Compound	Space group	System	Method	Result	measured
Ta2NbB2	P4/mbm	(211) surface	r²SCAN	surface energy γ 3.28 J/m²	-
VS₂ (vanadium disulfide)	I4/m	-	r²SCAN	net spin moment 0.33 μB per atom	-
V6GeSi	Pm-3	-	r²SCAN	average volume per atom 13.0 Å³/atom	-
TaBO4	I41/amd	temperature: 300, mass of: B, mass: 28.1	Boltzmann equation in r2SCAN, with B's mass set to 28.1	Tr(κph)/3 at room temperature from the phonon Boltzmann equation at the r2SCAN level, with one atomic species assigned a different mass 39.88 W/(m·K); largest principal value of the r2SCAN BTE lattice thermal conductivity tensor at room temperature with the mass of one element artificially altered 44.61 W/(m·K); r2SCAN BTE phonon thermal conductivity κph in the direction of poorest heat conduction at room temperature, with one element assigned a different mass 37.52 W/(m·K); κL,max/κL,min at room temperature (r²SCAN, BTE, mass of one element modified) 1.19; isotopically pure average lattice thermal conductivity at room temperature (r2SCAN, BTE, one element's mass changed) 40.13 W/(m·K); average phonon linewidth-to-frequency ratio at room temperature from the r2SCAN Boltzmann transport equation with the mass of one element modified 0.66 %	-
AgInSnSe4	I-4	(110) surface	r2SCAN+rVV10	surface energy γ 0.59 J/m²	-
BeMg₂Se₂Te	Imm2	-	r2SCAN+rVV10	net spin moment 0.00 μB per atom	-
In₃KSe₄	I422	temperature: 600, bands: hse06, carriers: electrons, doping: 19	strained cells' stresses (r2SCAN+rVV10)	input longitudinal modulus for the AMSET calculation 49 GPa	-
(112̄)-oriented Ca₂O₆SmTa surface	P2₁	-	r²SCAN	surface energy γ 1.32 J/m²	-
Ba₁₁Cd₄Hg₂Sb₁₂	C2/m	temperature: 300	Boltzmann equation in PET-MAD, on a structure that the potential relaxed and DFT didn't	average lattice thermal conductivity at room temperature from the Boltzmann transport equation with a machine-learned potential 0.44 W/(m·K); average isotopically pure lattice thermal conductivity at room temperature (BTE, machine-learning potential) 0.44 W/(m·K); average phonon broadening relative to mode frequency at room temperature from the BTE with a machine-learning force field 3.41 %; off-diagonal share of the lattice thermal conductivity at room temperature in an MLIP-based BTE calculation 35.24 %; four-phonon scattering fraction for heat-carrying phonons at room temperature (BTE, MLIP) 10.2 %; thermal-conductivity-weighted median phonon mean free path at room temperature from the BTE with a machine-learning interatomic potential 6.1 nm	-
CdMg₂O₈V₂	P2₁/c	-	HSE	theoretical minimum vertical gap between the valence and conduction bands 4.32 eV	-
Mg2BN2Cl	P-6m2	-	HSE	theoretical minimum vertical gap between the valence and conduction bands 4.38 eV; density 2.53 g/cm³; formation energy with respect to competing phases 34 meV per atom	Mg2BN2Cl (orthorhombic): density 2.385 g/cm³ (powder, X-ray density)
Ge₂In₃Li₃	P6₃/mcm	-	r²SCAN	average volume per atom 19.6 Å³/atom	-
Al₄Ga₂NaPt	P4/mmm	-	r²SCAN	bulk resistivity at room temperature 12.0 μΩ·cm	-
B₃CaO₇Sc	Cmm2	-	DD-r2SCANH	theoretical bandgap 7.99 eV	-
Be₂MgPt₂	P4₂/mnm	-	GGA-PBEsol	formation energy -0.76 eV atom⁻¹	-
AlB₃CaO₇	P3m1	-	r²SCAN	net spin moment 0.00 μB per atom	-